rutile manganese(II) fluoride
functional: r2SCAN+U
electrons per atom (filled shells, Mn 3d): 5.1
band centre from the valence band top (filled shells, Mn 3d): -1.73 eV
electrons per atom (filled shells, F 2p): 5.8
band centre from the valence band top (filled shells, F 2p): -4.50 eV

Sc8Ge3AsTe4 in No. 166
functional: r2SCAN
electrons per atom (filled shells, As 4s): 1.6
band centre from the Fermi level (filled shells, As 4s): -11.29 eV
electrons per atom (filled shells, As 4p): 4.1
band centre from the Fermi level (filled shells, As 4p): -3.15 eV
electrons per atom (filled shells, Te 5s): 1.7
band centre from the Fermi level (filled shells, Te 5s): -12.17 eV

anti-ThCr2Si2-type Ce2BiO2
functional: r2SCAN
electrons per atom (filled shells, Ce 5d): 1.4
band centre from the Fermi level (filled shells, Ce 5d): -4.27 eV
electrons per atom (filled shells, Ce 4f): 1.2
band centre from the Fermi level (filled shells, Ce 4f): -0.67 eV
electrons per atom (filled shells, Bi 6s): 1.7
band centre from the Fermi level (filled shells, Bi 6s): -10.39 eV

Hf2VAuN in No. 123
functional: r2SCAN
electrons per atom (filled shells, Hf 5d): 2.9
band centre from the Fermi level (filled shells, Hf 5d): -3.03 eV
electrons per atom (filled shells, V 3d): 3.8
band centre from the Fermi level (filled shells, V 3d): -1.97 eV
electrons per atom (filled shells, Au 5d): 9.4
band centre from the Fermi level (filled shells, Au 5d): -5.46 eV

Ce6Mg23Sb in No. 225
functional: r2SCAN
electrons per atom (filled shells, Ce 5d): 2.8
band centre from the Fermi level (filled shells, Ce 5d): -1.32 eV
electrons per atom (filled shells, Ce 4f): 1.1
band centre from the Fermi level (filled shells, Ce 4f): -0.53 eV
electrons per atom (filled shells, Sb 5s): 1.5
band centre from the Fermi level (filled shells, Sb 5s): -9.12 eV

AgGaAl in No. 12
functional: r2SCAN
electrons per atom (filled shells, Al 3p): 2.3
band centre from the Fermi level (filled shells, Al 3p): -4.18 eV

URh2Ge2 in No. 139
functional: r2SCAN
electrons per atom (filled shells, U 6d): 2.5
band centre from the Fermi level (filled shells, U 6d): -3.26 eV
electrons per atom (filled shells, U 5f): 2.9
band centre from the Fermi level (filled shells, U 5f): -0.86 eV
electrons per atom (filled shells, Rh 4d): 8.3
band centre from the Fermi level (filled shells, Rh 4d): -3.26 eV

Zr4GeC3 in P63/mmc
functional: r2SCAN
electrons per atom (filled shells, Zr 4d): 2.8
electrons per atom (filled shells, Ge 4s): 1.5
band centre from the Fermi level (filled shells, Ge 4s): -8.69 eV
electrons per atom (filled shells, Ge 4p): 2.9
band centre from the Fermi level (filled shells, Ge 4p): -2.72 eV
electrons per atom (filled shells, C 2p): 3.3

SrLaO2Br in Cmcm
functional: r2SCAN
electrons per atom (filled shells, Br 4p): 5.6
band centre from the valence band top (filled shells, Br 4p): -2.22 eV

LaIrPdGe2 in P4/nmm
functional: r2SCAN
electrons per atom (filled shells, La 5d): 2.1
band centre from the Fermi level (filled shells, La 5d): -2.67 eV
electrons per atom (filled shells, La 4f): 0.2
band centre from the Fermi level (filled shells, La 4f): -1.94 eV
electrons per atom (filled shells, Ir 5d): 8.0
band centre from the Fermi level (filled shells, Ir 5d): -2.86 eV

Sc4Ru2ZnSn in R-3m
functional: r2SCAN
electrons per atom (filled shells, Sc 3d): 1.9
band centre from the Fermi level (filled shells, Sc 3d): -2.01 eV
electrons per atom (filled shells, Ru 4d): 7.6
band centre from the Fermi level (filled shells, Ru 4d): -2.07 eV
electrons per atom (filled shells, Zn 3d): 9.9
band centre from the Fermi level (filled shells, Zn 3d): -7.47 eV

La3ZrAs4 in No. 65
functional: r2SCAN+rVV10
electrons per atom (filled shells, La 5d): 2.0
electrons per atom (filled shells, La 4f): 0.2
band centre from the Fermi level (filled shells, La 4f): -1.94 eV
electrons per atom (filled shells, Zr 4d): 2.7
band centre from the Fermi level (filled shells, Zr 4d): -2.71 eV
electrons per atom (filled shells, As 4s): 1.5

ordered Mg0.75Zn0.25Pd in No. 139
functional: r2SCAN
electrons per atom (filled shells, Pd 4d): 9.6
band centre from the Fermi level (filled shells, Pd 4d): -3.31 eV
electrons per atom (filled shells, Zn 3d): 10
band centre from the Fermi level (filled shells, Zn 3d): -7.36 eV

BaCu3Pd4O12 in No. 204
functional: r2SCAN+U
electrons per atom (filled shells, Ba 5p): 5.9
band centre from the Fermi level (filled shells, Ba 5p): -10.23 eV
electrons per atom (filled shells, Cu 3d): 9.2
band centre from the Fermi level (filled shells, Cu 3d): -3.60 eV
electrons per atom (filled shells, Pd 4d): 7.9
band centre from the Fermi level (filled shells, Pd 4d): -4.08 eV

CaEu(CN2)Br2 in No. 8
functional: r2SCAN
electrons per atom (filled shells, N 2p): 4.0
band centre from the valence band top (filled shells, N 2p): -5.89 eV
electrons per atom (filled shells, Br 4p): 5.5
band centre from the valence band top (filled shells, Br 4p): -5.05 eV

SrPdZnSb2 in No. 129
functional: r2SCAN
electrons per atom (filled shells, Sb 5p): 4.1
band centre from the Fermi level (filled shells, Sb 5p): -3.45 eV

Ni4CuSb in C2/m
functional: r2SCAN
electrons per atom (filled shells, Sb 5p): 3.6
band centre from the Fermi level (filled shells, Sb 5p): -5.37 eV

La12ZnSn3 in No. 123
functional: r2SCAN
electrons per atom (filled shells, La 5d): 2.3
band centre from the Fermi level (filled shells, La 5d): -1.15 eV
electrons per atom (filled shells, La 4f): 0.1
band centre from the Fermi level (filled shells, La 4f): -0.85 eV
electrons per atom (filled shells, Zn 3d): 10
band centre from the Fermi level (filled shells, Zn 3d): -6.70 eV

C30H34P2S2 in No. 1
functional: r2SCAN+rVV10
electrons per atom (filled shells, C 2p): 3.2
electrons per atom (filled shells, H 1s): 0.7
band centre from the valence band top (filled shells, H 1s): -5.57 eV
electrons per atom (filled shells, P 3p): 2.6
electrons per atom (filled shells, S 3p): 4.7
band centre from the valence band top (filled shells, S 3p): -1.44 eV

La2IrAu3Ga4 in No. 115
functional: r2SCAN
electrons per atom (filled shells, La 5d): 2.1
band centre from the Fermi level (filled shells, La 5d): -2.65 eV
electrons per atom (filled shells, La 4f): 0.2
band centre from the Fermi level (filled shells, La 4f): -1.97 eV
electrons per atom (filled shells, Ir 5d): 8.1
band centre from the Fermi level (filled shells, Ir 5d): -2.49 eV

AgGa6Al3 in No. 36
functional: r2SCAN
electrons per atom (filled shells, Al 3p): 2.0
band centre from the Fermi level (filled shells, Al 3p): -4.17 eV

Rb2YCl5 in No. 62
functional: r2SCAN+rVV10
electrons per atom (filled shells, Rb 4p): 6.0
band centre from the valence band top (filled shells, Rb 4p): -8.21 eV
electrons per atom (filled shells, Y 4d): 1.6
electrons per atom (filled shells, Cl 3p): 5.6
band centre from the valence band top (filled shells, Cl 3p): -1.11 eV

NaBaH in No. 129
functional: r2SCAN+rVV10
electrons per atom (filled shells, Ba 5p): 6.0
band centre from the Fermi level (filled shells, Ba 5p): -14.31 eV
electrons per atom (filled shells, H 1s): 1.6
band centre from the Fermi level (filled shells, H 1s): -3.69 eV

Zr2Ti2GeSi in P4mm
functional: r2SCAN
electrons per atom (filled shells, Zr 4d): 3.1
band centre from the Fermi level (filled shells, Zr 4d): -1.76 eV
electrons per atom (filled shells, Ti 3d): 2.9
band centre from the Fermi level (filled shells, Ti 3d): -1.54 eV
electrons per atom (filled shells, Ge 4s): 1.3
band centre from the Fermi level (filled shells, Ge 4s): -8.95 eV